DFT results

crystal; symmetry; functional; ρ [g cm⁻³]; decomposition energy (negative if stable) [meV/atom]; crystal binding energy relative to isolated atoms [eV/atom]
Y4As2Se3; P-3m1; r2SCAN+rVV10; 5.12; 101; 5.44